DFT results

[rev-vdW-DF2] the reaction Ru(acac)2* → Ru(CH3C(O)CHC(CH2)O)(acac)* + H* on Al/Ru-terminated RuAl(110), acac: acetylacetonate: carbon-hydrogen distance in the activated complex (bond being broken) = 1.44 Å, magnitude of the TS imaginary frequency with the slab atoms held fixed = 773 cm-1, q_Bader(ads) at the TS = -1.32 e, ZPVE correction to the forward barrier height = -0.15 eV
[rev-vdW-DF2] HCOOH* dissociation to COOH* + H* on O/Ru(0001) with 9.8 O atoms/nm², surface cell area 1.02 nm² (remark: the barrier may be too high, as the path starts above the reactants' lowest state): carbon-hydrogen distance in the activated complex (bond being broken) = 1.21 Å, magnitude of the TS imaginary frequency with the slab atoms held fixed = 35 cm-1, q_Bader(ads) at the TS = -0.14 e, ZPVE correction to the forward barrier height = -0.08 eV